Calculated properties

crystal; space group; functional; volume [Å3/atom]
Ba₅SrTa₂N₆; Amm2, No. 38; GGA-PBEsol; 22.1
BaMgS2O8; R-3; r2SCAN meta-GGA; 12.6
Pd₈SnAs₂; P1̄, No. 2; r2SCAN meta-GGA; 15.8
BaMoSbO₆; P312, No. 149; r2SCAN meta-GGA; 15.6
Co2NiPd5; P2/m; MACE-MPA-0 (machine-learned potential); 14.0
Hg₃CdSeSTe₂; Pm, No. 6; GGA-PBEsol; 30.7
Y₅ScNi₂Zn₄; C2/m, No. 12; GGA-PBEsol; 20.0
AgAuC₂N₂S₂; Cc, No. 9; GGA-PBEsol; 18.3